Computed values

DFT (r2SCAN) run on intermetallic PdRu6Sn4 (space group P3m1), P = 6 GPa finished: density of states within about 0.4 eV of the Fermi level = 0.698 states/eV per atom, spin polarisation near the Fermi level = -12.21 %, largest spin moment on one atom = 1.433 μB
optB88-vdW run on Sc3Sb2Se (space group Immm) finished: elastic Debye temperature = 327.5 K
DFT (r2SCAN) run on m-zirconium(IV) oxide finished: electron effective mass = 1.53 electron masses
DFT (PBEsol) run on intermetallic Au6In5 (space group C2/m) finished: density of states within about 0.4 eV of the Fermi level = 0.330 states/eV per atom